Relaxed structures from a DFT study of these cases:
- solid OsOF5; molecular crystal
- gaseous OsOF5

They can include metastable forms, forms that only their symmetry keeps from distorting, and reference structures, such as a clean host or a free molecule. Many lattices were held, and may come from another functional.

The crystal (OsOF5, net moment 4 μB), relaxed in rev-vdW-DF2 with the lattice free:
{"group": "Pna2_1", "cell": {"a": 9.3, "b": 4.973, "c": 8.559}, "sites": [["F", "4a", 0.0012, 0.7114, 0.6803], ["F", "4a", 0.0024, 0.2461, 0.5288], ["F", "4a", 0.0148, 0.2666, 0.8265], ["F", "4a", 0.2366, 0.0999, 0.6799], ["F", "4a", 0.2378, 0.5629, 0.8325], ["O", "4a", 0.2325, 0.5599, 0.5248], ["Os", "4a", 0.1296, 0.4205, 0.6662]]}

A free molecule (5 F, 1 O and 1 Os atoms, net moment 1 μB), relaxed in rev-vdW-DF2:
7
pbc="F F F"
O -1.024 1.329 -0.69
F 1.299 0.257 -1.325
F 0.896 1.212 1.112
F 0.999 -1.296 0.673
F -1.253 -0.317 1.356
F -0.85 -1.272 -1.081
Os -0.066 0.086 -0.045
